1. interstitial Ir in amorphous Ti₃₈B₂₅N₃₇, optimized from starting points in the largest free-volume pockets, avg. over sites: RPBE on r2SCAN geometries (remark: the same calculation in r2SCAN missed its lab check; a learned potential made the glass; other atoms move most in some hops; the glass settled further at some sites; single hops understate the barrier to diffusion) lowest single-hop migration barrier 1.82 eV, solution energy at the transition state of the lowest-barrier hop (bulk Ir reference) 1.81 eV
2. vacuum-separated Hf₀.₅Zr₀.₅O₂ (010) slab containing 6 cation planes and constructed from the non-centrosymmetric orthorhombic structure (space group Pca2_1), P ∥ c, alternating Hf/Zr planes, ε_biaxial = +1.5%, clean: r2SCAN+rVV10 (remark: not checked against measurements; it may have no barrier to the lower form; only metastable) longitudinal surface stress along the 5.14 Å edge of the surface cell (negative if compressive) -2.62 N/m, in-plane surface stress normal to the 5.14 Å lattice vector (positive = tensile) 1.00 N/m, magnitude of the surface shear stress along the 5.14 Å cell edge 0.05 N/m
3. tetragonal P42/nmc ZrO₂ with Ga and Nb substituting 3.12% and 3.12% of the cations, respectively, zero stress, one Zr₃₀GaNbO₆₄ special quasirandom structure (SQS): HSE06 on r2SCAN+rVV10 geometries (remark: not checked against measurements) calculated electronic band gap (counting any defect levels) 4.88 eV
4. Mo_i in Si-rich a-SiN:H with 13 at.% H, ground-state site in each structural model, averaged over models: r2SCAN meta-GGA (remark: not checked against measurements; the glass is a bond-switching model; charge or spin leaves the guest in some cells; an electronic state is unsure; inside a band) (+4/+3) level relative to the valence band maximum -1.47 eV, (+3/+2) level relative to the valence band maximum -0.56 eV
5. gas-phase reaction HfCp2(NH2)2 → HfCp2(NH2) + NH2: PBE0-D3(BJ) (remark: not checked against measurements) enthalpy of bond dissociation at 298 K 346.8 kJ/mol, molar reaction entropy Δ_rS_m at 298 K and 1 bar 159 J/(mol K)
6. a single Ag adatom on TiN(111), with a full layer of O in the places of the next N, unreacted with the surface: r2SCAN+rVV10 (remark: this method missed its lab check; an idealized termination) adatom adsorption energy vs. free atom, sign chosen so that positive means bound 1.29 eV
7. bare Mo(110), reaction MoCl5 → MoCl4* + Cl* at a full inhibitor layer of 1,2,4-triazole (bound by triazole → C2H3N3*; 2.6 per nm²), 1.54 nm² cell: r2SCAN+rVV10 (remark: not checked against measurements) reaction energy from the separated reactants to the adsorbed products -3.92 eV
8. α-cristobalite SiO2(101) with 4.9 single silanols per nm², etch step (*O)3Si(OCH3) + HF(g) + H2O(g) → (*O)3SiF + CH3OH(g) + H2O(g) (HF replacing OCH3, with H2O as the proton's relay), 1.63 nm² cell: transition-state theory on RPBE//r2SCAN+rVV10 (remark: r2SCAN+rVV10 missed its lab check on barriers) log₁₀ of the surface reaction rate constant k (s⁻¹) from the adsorbed state at 25 °C -16.3, log₁₀ of the surface reaction rate constant k (s⁻¹) from the adsorbed state at 250 °C -4.7, log₁₀ of the surface reaction rate constant k (s⁻¹) from the adsorbed state at 600 °C 1.4
9. amorphous HfO₂ with 6.7 OH/nm², reaction [C5H7O2]* + HfCp2Cl2 → Cl* + [C5H7O2]Hf(C5H5)2Cl* (HfCp2Cl2 = dichlorobis(cyclopentadienyl)hafnium) at a full inhibitor layer of acetylacetone (enol) (bound by Hacac + OH* → C5H7O2* + H2O; 3.3 per nm²), less one molecule per cell,, 1.19 nm² surface unit cell, gas-phase pressure of 10 Pa: transition-state theory on r2SCAN+rVV10 (remark: not checked against measurements; one patch of a glass that a learned potential made; with estimated vibrations) E_a(from adsorbed state, 250 °C) in the Arrhenius rate law 1.20 eV, log₁₀ of the Arrhenius prefactor for the surface reaction starting from the adsorbed state, in s⁻¹, at 250 °C 13.4, log10 k_fwd (k_fwd in s⁻¹, adsorbed reactant) at 250 °C 1.8, log10 of the rate constant of the reverse reaction in s⁻¹ at 250 °C 7.3, lg(r_f / s⁻¹) per site, reverse reaction excluded, T = 250 °C -6.3
10. reaction Al(CH3CH(CH2)CH3)(N(CH3)2)* → Al(N(CH3)2)* + CH3CH(CH2)CH3* on Al-terminated Al3Ti(110): r2SCAN+rVV10//rev-vdW-DF2 (remark: the same calculation in rev-vdW-DF2 missed its lab check; the top lies below the separated reactants or products) activation barrier relative to the adsorbed reactant 0.91 eV
11. amorphous In-Ga-Zn-O (In:Ga:Zn = 2:1:3), Zn atom (bonded to 4 O; to 5 O without the defect; 3.77 Å from the defect) at interstitial H (charge +1; as a hydroxyl; nearest metals Zn at 2.3 Å, In at 2.3 Å, Zn at 2.4 Å, Ga at 2.7 Å and Zn at 3.0 Å): HSE06 on r2SCAN geometries (remark: such values missed their lab check; a learned potential made the glass) C_Q(⁶⁷Zn) -23.5 MHz
12. Si(100)-(2×1), with one Br on each dimer atom, etch step (*Si)2(*SiBr)SiBr → the surface without it + SiBr2(g) (SiBr2 leaving, with its neighbour's Br), 1.18 nm² cell: HSE06-D3(BJ)//r2SCAN+rVV10 (remark: r2SCAN+rVV10 missed its lab check on desorption; for the first to leave a perfect terrace; other bonds change too) reaction energy with the separated products as the final state 5.90 eV